DFT results

* Ta2PtSe2S4 (space group C2/m): r2SCAN+rVV10 G 25.4 GPa, Young modulus 64.3 GPa, Poisson ratio 0.27, calculated density 7.64 g/cc, incompressibility K 34.4 GPa, universal anisotropy index A^U 4.1
* Rh7Ir (space group Fm-3m): r²SCAN G 171 GPa, Young modulus 429 GPa, Poisson ratio 0.26, calculated density 13.8 g/cc, incompressibility K 295 GPa, universal anisotropy index A^U 0.26
* Pr2Pt2In (space group P4/mbm): r²SCAN G 32.1 GPa, Young modulus 86.5 GPa, Poisson ratio 0.35, calculated density 10.8 g/cc, incompressibility K 94.2 GPa, universal anisotropy index A^U 0.71
* Ga2Al4O9 (space group P-3c1): r²SCAN G 140 GPa, Young modulus 354 GPa, Poisson ratio 0.26, calculated density 4.88 g/cc, incompressibility K 249 GPa, universal anisotropy index A^U 0.21
* YIn3Te4 (space group R-3m): r2SCAN+rVV10 G 16.8 GPa, Young modulus 43.8 GPa, Poisson ratio 0.30, calculated density 6.19 g/cc, incompressibility K 37.2 GPa, universal anisotropy index A^U 0.93
* BaNiC2 (space group Amm2): r²SCAN G 58.1 GPa, Young modulus 145 GPa, Poisson ratio 0.25, calculated density 5.80 g/cc, incompressibility K 94.3 GPa, universal anisotropy index A^U 0.45
* MnCoP (space group Pnma): r²SCAN G 114 GPa, Young modulus 280 GPa, Poisson ratio 0.23, calculated density 7.10 g/cc, incompressibility K 171 GPa, universal anisotropy index A^U 0.10
* KGaBr4 (space group R3c): r2SCAN+rVV10 G 3.2 GPa, Young modulus 8.8 GPa, Poisson ratio 0.37, calculated density 3.58 g/cc, incompressibility K 11.2 GPa, universal anisotropy index A^U 4.0
* YAg2Ge2 (space group I4/mmm): r²SCAN G 41.8 GPa, Young modulus 109 GPa, Poisson ratio 0.30, calculated density 7.62 g/cc, incompressibility K 92.7 GPa, universal anisotropy index A^U 0.08
* In(TeO3)F (space group P21/c): r2SCAN+rVV10 G 21.7 GPa, Young modulus 55.0 GPa, Poisson ratio 0.27, calculated density 5.99 g/cc, incompressibility K 32.1 GPa, universal anisotropy index A^U 4.0
* Nb2Pt9Ag (space group P4/mmm): r²SCAN G 91.1 GPa, Young modulus 243 GPa, Poisson ratio 0.33, calculated density 18.1 g/cc, incompressibility K 245 GPa, universal anisotropy index A^U 0.39
* Ca2LaCu6 (space group P6/mmm): r²SCAN G 21.0 GPa, Young modulus 56.6 GPa, Poisson ratio 0.35, calculated density 5.56 g/cc, incompressibility K 59.4 GPa, universal anisotropy index A^U 0.24
* MgZrIrCu (space group F-43m): r²SCAN G 46.8 GPa, Young modulus 127 GPa, Poisson ratio 0.36, calculated density 9.47 g/cc, incompressibility K 146 GPa, universal anisotropy index A^U 1.6
* YAg2O4 (space group C2/c): r²SCAN G 54.4 GPa, Young modulus 146 GPa, Poisson ratio 0.34, calculated density 6.96 g/cc, incompressibility K 149 GPa, universal anisotropy index A^U 0.50
* Fe3Sn2Ge (space group P6/mmm): r²SCAN G 54.2 GPa, Young modulus 138 GPa, Poisson ratio 0.28, calculated density 7.63 g/cc, incompressibility K 102 GPa, universal anisotropy index A^U 0.27
* CaZn4 (space group I4/mmm): r²SCAN G 17.5 GPa, Young modulus 48.1 GPa, Poisson ratio 0.37, calculated density 5.42 g/cc, incompressibility K 61.9 GPa, universal anisotropy index A^U 2.1
* Ca2AsP (space group P3m1): r2SCAN+rVV10 G 34.8 GPa, Young modulus 85.5 GPa, Poisson ratio 0.23, calculated density 3.10 g/cc, incompressibility K 52.6 GPa, universal anisotropy index A^U 0.29
* Ba2Pd3P (space group Pmm2): r²SCAN G 21.2 GPa, Young modulus 57.2 GPa, Poisson ratio 0.35, calculated density 6.83 g/cc, incompressibility K 61.3 GPa, universal anisotropy index A^U 0.48
* La2Ni9Si (space group Cmmm): r²SCAN G 62.3 GPa, Young modulus 164 GPa, Poisson ratio 0.32, calculated density 8.24 g/cc, incompressibility K 148 GPa, universal anisotropy index A^U 0.21
* FePtSb4 (space group P2/m): r²SCAN G 51.4 GPa, Young modulus 130 GPa, Poisson ratio 0.27, calculated density 9.15 g/cc, incompressibility K 87.0 GPa, universal anisotropy index A^U 3.1
* Mg2Ir4AlSi3 (space group P-4m2): r²SCAN G 54.6 GPa, Young modulus 148 GPa, Poisson ratio 0.36, calculated density 9.69 g/cc, incompressibility K 175 GPa, universal anisotropy index A^U 0.80
* YAg7Al5 (space group Imm2): r²SCAN G 43.4 GPa, Young modulus 114 GPa, Poisson ratio 0.31, calculated density 7.18 g/cc, incompressibility K 101 GPa, universal anisotropy index A^U 0.38
* Co25Ni4 (space group I-43m): r²SCAN G 62.8 GPa, Young modulus 171 GPa, Poisson ratio 0.37, calculated density 9.01 g/cc, incompressibility K 213 GPa, universal anisotropy index A^U 0.89
* Bi6MgO8(SO4)2 (space group C2): r²SCAN G 27.7 GPa, Young modulus 69.9 GPa, Poisson ratio 0.26, calculated density 7.28 g/cc, incompressibility K 48.0 GPa, universal anisotropy index A^U 0.46